Simulation summary

Task: estimate the r²SCAN+rVV10 result for non-crystalline Si-Ca-O-N (cation ratio Si:Ca = 87:13, N/(N+O) = 0.43) (remark: a learned potential made the glass; this method failed its lab check; its conductivities tend to be low).
Answer: Allen–Feldman thermal conductivity κAF at T = 100 K 0.421 W/m·K, Allen–Feldman thermal conductivity κAF at T = 150 K 0.632 W/m·K, Allen–Feldman thermal conductivity κAF at T = 200 K 0.789 W/m·K, Allen–Feldman thermal conductivity κAF at T = 250 K 0.906 W/m·K, Allen–Feldman thermal conductivity κAF at T = 400 K 1.12 W/m·K and Allen–Feldman thermal conductivity κAF at T = 500 K 1.19 W/m·K

Q: What does r²SCAN+rVV10 give for amorphous Al77La18Si5 oxide (remark: a learned potential made the glass)?
A: The vibrational specific heat (harmonic, T = 500 K) is 0.744 J/g·K and the vibrational specific heat (harmonic, T = 600 K) is 0.781 J/g·K.

Q: What does r²SCAN give for amorphous Si94Y6 oxide (remark: a learned potential made the glass)?
A: The static relative permittivity εr is 4.426.

Q: What does r²SCAN with HSE06's shift give for non-crystalline Si–S (42 at.% Si and 58 at.% S) (remark: a learned potential made the glass)?
A: The n(1550 nm) is 2.020.